Simulation summary

When MnGeO$_{4}$ (Pnc2, orthorhombic) is calculated with r²SCAN, the largest atomic magnetic moment is 2.42 Bohr magnetons, the J$_{s}$ is 0.00 T and the energy advantage of parallel spin alignment over the best alternative arrangement is -19 meV per magnetic atom. When ZrVH4 (P4/mmm) is calculated with r²SCAN, the largest atomic magnetic moment is 1.43 Bohr magnetons, the J$_{s}$ is 0.47 T, the abs((N_↑ − N_↓)/(N_↑ + N_↓)) at E$_{F}$ is 1 % and the energy advantage of parallel spin alignment over the best alternative arrangement is 83.2 meV per magnetic atom. We ran r²SCAN on Li6IrO6 (R-3) and found that its largest atomic magnetic moment is 1.19 Bohr magnetons, its J$_{s}$ is 0.00 T and its energy advantage of parallel spin alignment over the best alternative arrangement is -23 meV per magnetic atom. We ran r²SCAN+U on SrLaVO$_{4}$ (I4mm, tetragonal) and found that its largest atomic magnetic moment is 1.42 Bohr magnetons, its J$_{s}$ is 0.00 T and its energy advantage of parallel spin alignment over the best alternative arrangement is -66 meV per magnetic atom. When CsCr2F6 (Imma) is calculated with r²SCAN+rVV10, the largest atomic magnetic moment is 2.88 Bohr magnetons, the J$_{s}$ is 0.58 T and the abs((N_↑ − N_↓)/(N_↑ + N_↓)) at E$_{F}$ is 100 %. We ran r²SCAN+U on Cs$_{3}$NiO$_{2}$(CO$_{3}$) (P-1, triclinic) and found that its largest atomic magnetic moment is 0.79 Bohr magnetons, its J$_{s}$ is 0.00 T and its energy advantage of parallel spin alignment over the best alternative arrangement is -2 meV per magnetic atom. When FeCrVO$_{7}$ (R3, rhombohedral) is calculated with PBE+U, the largest atomic magnetic moment is 3.86 Bohr magnetons, the J$_{s}$ is 0.00 T and the energy advantage of parallel spin alignment over the best alternative arrangement is -9 meV per magnetic atom. We ran r²SCAN+U+rVV10 on K$_{2}$MnBr$_{6}$ (I4/m, tetragonal) and found that its largest atomic magnetic moment is 3.57 Bohr magnetons, its J$_{s}$ is 0.13 T and its energy advantage of parallel spin alignment over the best alternative arrangement is 2 meV per magnetic atom. We ran r²SCAN on Mn6Ru2Cu (I4/mmm) and found that its largest atomic magnetic moment is 3.72 Bohr magnetons, its J$_{s}$ is 0.00 T, its abs((N_↑ − N_↓)/(N_↑ + N_↓)) at E$_{F}$ is 0.0 % and its energy advantage of parallel spin alignment over the best alternative arrangement is -325 meV per magnetic atom. When KMn$_{2}$O$_{4}$ (C2/m, monoclinic) is calculated with PBE, the largest atomic magnetic moment is 2.67 Bohr magnetons, the J$_{s}$ is 0.04 T, the abs((N_↑ − N_↓)/(N_↑ + N_↓)) at E$_{F}$ is 18 % and the energy advantage of parallel spin alignment over the best alternative arrangement is -11 meV per magnetic atom. When K$_{2}$MgCrF$_{6}$ (P4/mmm, tetragonal) is calculated with r²SCAN, the largest atomic magnetic moment is 3.11 Bohr magnetons, the J$_{s}$ is 0.00 T and the energy advantage of parallel spin alignment over the best alternative arrangement is -8 meV per magnetic atom. When MnFeNi$_{2}$ (P4/mmm, tetragonal) is calculated with r²SCAN, the largest atomic magnetic moment is 3.64 Bohr magnetons, the J$_{s}$ is 2.04 T and the abs((N_↑ − N_↓)/(N_↑ + N_↓)) at E$_{F}$ is 64 %.